Computed values

Crystal, Space group, Functional, Result
Fe4RhPd5 intermetallic, C2/m, r²SCAN, mean Bader basin volume (Fe) 10.9 Å³; mean Bader basin volume (Rh) 16.1 Å³; mean Bader basin volume (Pd) 15.9 Å³
francium americium fluoride FrAmF6, R-3, r2SCAN shifted to the HSE06 gap, refractive index at 589 nm (across c) 1.60; refractive index at 589 nm (along c) 1.62
Mg2AgAu2, C2/m, r²SCAN, absorption of a small sphere in water (400 to 700 nm) 23 μm²/μm³; absorption of a small sphere in water (700 to 1350 nm) 2.9 μm²/μm³
lithium nickel iron oxide Li4NiFeO6, C2, r2SCAN+U, electron density of states mass 5.0 m_e; effective density of conduction states at 300 K 2.8e+20 per cm³; distance to the next conduction band of its spin 0.08 eV; hole mass 14 m_e; hole density of states mass 16 m_e; effective density of valence states at 300 K 1.5e+21 per cm³